DFT results

monoclinic (P21/c) HfO2, clamped to the polar phase's (011) plane at -1% biaxial strain, in its own lowest orientation by r2SCAN (remark: not checked against measurements) → mean static permittivity (at fixed strain) 21.7, static permittivity normal to the film (at fixed strain, with its long axis at about 45° to the film's normal, its twofold axis in the film's plane and the normal within its acute angle) 17.9, mean optical permittivity 4.54, lowest principal static permittivity (at fixed strain) 15.6, middle principal static permittivity (at fixed strain) 22.6, highest principal static permittivity (at fixed strain) 26.9
CH$_{3}$CH(CH$_{3}$)NCHCHNC(CH$_{2}$)CH$_{3}$/CoAl(110) with mixed Al/Co termination by rev-vdW-DF2 → zero-point energy change on adsorption -0.02 eV, net Bader charge on the adsorbate -1.80 e, work function change on adsorption (one adsorbate per 1.6 nm²) -0.80 eV, highest harmonic wavenumber of the adsorbate 3028 cm-1
Ru(CO)$_{5}$/SiH$_{3}$N(CH$_{3}$)$_{2}$ process 2 Ru(CO)$_{5}$ (gas) + 3 SiH$_{3}$N(CH$_{3}$)$_{2}$ (gas) -> Ru$_{2}$Si$_{3}$ (solid) + 3 CH$_{3}$NCH$_{2}$ (gas) + 10 CO (gas) + 6 H$_{2}$ (gas) by rev-vdW-DF2 (remark: this method missed its lab check, putting depositions too far uphill) → electronic reaction energy 7.69 eV, reaction free energy with each gas at 1 bar (200 °C) -2.23 eV, reaction free energy with each gas at 1 bar (300 °C) -4.04 eV, reaction free energy with each gas at 1 bar (400 °C) -5.84 eV
Si0.5Ge0.5(100)-(2×1), with one Cl on each dimer atom, recoil ejection of GeCl from the surface, kick along the outward normal to the group GeCl as a whole, which has 2 Ge-Ge and 1 Ge-Si bonds to the surface and whose Ge lies 2.05 Å below the highest atom, 1.22 nm² cell at 0 K by r2SCAN molecular dynamics (remark: not checked against measurements) → outward kinetic energy left to the GeCl once it has escaped (estimated after a recoil of 7.011 eV) 0.23 eV, outward kinetic energy left to the GeCl once it has escaped (estimated after a recoil of 7.397 eV) 0.74 eV
intermediate species in the vapor-phase ligand exchange of NbCl$_{5}$ with BH$_{3}$ producing NbHCl$_{4}$ and BH$_{2}$Cl, in the singlet state, with the new bonds and those yet to be cleaved by PBE0-D3(BJ)//ωB97X-D3(BJ) (remark: not checked against measurements) → enthalpy at 298 K relative to the separated reactants -84.8 kJ/mol
atomic hydrogen on the (111) surface of iridium precovered with 1.2 ethylcyclopentadienyl groups per square nanometer, slab area 1.61 × 10⁻¹⁴ cm² per cell by rev-vdW-DF2 → shortest bond from adsorbate H to surface Ir 1.89 Å
amorphous InGaZnO4 of low density (4.75 g/cm³), O atom (bonded to 2 In and 1 Zn; 3.18 Å from the defect) at an O vacancy holding one H (charge -1; as H on metal; the missing O was bonded to 1 In, 1 Ga and 1 Zn; nearest metals Zn at 1.6 Å, Ga at 2.0 Å, In at 2.5 Å, Ga at 3.2 Å and Zn at 3.7 Å) by LAK on r2SCAN geometries (remark: such values missed their lab check; a learned potential made the glass; metals trap two of the electrons, and in HSE06 such forms are almost never as stable as charge +1) → quadrupole coupling C_Q of ¹⁷O 5.18 MHz
cubic palladium (Pd) (Fm-3m, No. 225), vacancy-trapped carbon, C adjacent to 5 Pd by r2SCAN (remark: not checked against measurements; run without spin, though r2SCAN would give the crystal moments; a site further from the vacancy may bind it more) → binding energy of interstitial C to the vacancy (positive if they attract, without zero-point energy) 0.05 eV, binding energy of interstitial C to the vacancy (positive if they attract, with zero-point energy) 0.04 eV
amorphous TiO2 with 4.1 OH per nm², reaction O-H* + Ti(NMe2)4 → O-Ti(NMe2)3* + HNMe2 (Ti(NMe2)4 = tetrakis(dimethylamido)titanium) at a full inhibitor layer of aniline (bound by aniline + OH* → C6H6N* + H2O; 2.7 per nm²), less one molecule per cell,, 1.46 nm² cell by r2SCAN+rVV10 (remark: one patch of a glass that a learned potential made) → Bader charge of the reacting H atom at the transition state 0.60 e, Bader charge of the reacting Ti atom at the transition state 2.15 e, Bader charge of the reacting N atom at the transition state -1.21 e
zinc(II) selenide (ZnSe), interstitial tantalum atom (Ta$_{\mathrm{i}}$) by HSE06 (remark: a lower state may be missing; a further charge may be stable; this method missed its lab check) → highest stable charge 3 e, lowest stable charge 0.00 e
interstitial H in amorphous In-Ga-Zn oxide (In:Ga:Zn = 1:1:2), charge -1, as a hydroxyl whose O is bonded to Zn at 2.03 Å, Zn at 2.07 Å, In at 2.48 Å, with the next O 2.37 Å from H by r2SCAN (remark: a learned potential made the glass; this method's wavenumbers just missed their lab check) → harmonic O-H stretch wavenumber 3673 cm-1, O-H bond length 0.970 Å, Bader charge of H 0.57 e
wurtzite GaN co-doped with Mg (16.7% of cation sites) and Hf (16.7% of cation sites), no applied stress, one SQS realization with cell contents Ga$_{32}$Mg$_{8}$Hf$_{8}$N$_{48}$ by HSE06 (remark: not checked against measurements) → longitudinal sound speed along c at open circuit 6.55 km/s
surface reaction BF* + H* → HF* + B* on the Rh(211) surface by harmonic transition-state theory on r2SCAN+rVV10//rev-vdW-DF2 (remark: the same calculation in rev-vdW-DF2 missed its lab check on barriers; the slab's lower magnetic state isn't used) → log10 of the forward rate constant in s⁻¹ (200 °C, per site at unit coverages) -8.7, log10 of the forward rate constant in s⁻¹ (300 °C, per site at unit coverages) -4.9, log10 of the forward rate constant in s⁻¹ (400 °C, per site at unit coverages) -2.2, log10 of the backward rate constant in s⁻¹ (300 °C, per site at unit coverages) 7.5
subsurface hydrogen occupying an interstitial position in Nb(110), H coverage of 1.6 atoms/nm², most favorable site 2.15 to 4.3 Å beneath the surface by rev-vdW-DF2 → height of H above the clean surface's top atoms -3.97 Å, distance from H to the nearest Nb 1.91 Å, Bader charge of H -0.62 e
gas-phase reaction Ge(hmds)2 + H2O → Ge(hmds)(OH) + SiMe3(NHSiMe3), hmds: bis(trimethylsilyl)amido by transition-state theory on r2SCAN-D4//PBE0-D3(BJ) (remark: not checked against measurements; the barrier from the reactants' complex may be much higher) → log10 of the rate per molecule in s⁻¹ under 100 Pa of the co-reactant (200 °C) 1.6, log10 of the rate per molecule in s⁻¹ under 100 Pa of the co-reactant (300 °C) 1.6, log10 of the rate per molecule in s⁻¹ under 100 Pa of the co-reactant (400 °C) 1.7
monoclinic HfO2(001) between TiN(111) electrodes, O atom (bonded to 2 Hf at 2.11 to 2.36 Å and 3 Ti at 2.12 to 2.38 Å; 1.4 Å outside the electrode's outer plane) in a stack by LAK ΔSCF on r2SCAN geometries (remark: atoms' shifts narrowly missed their lab check; one small model of the interface; the shift's zero is unsure by a few tenths of an eV) → core-level O 1s binding-energy shift (relative to the mean line 3 to 5.5 Å from the metal in the monoclinic HfO2(001)) 0.17 eV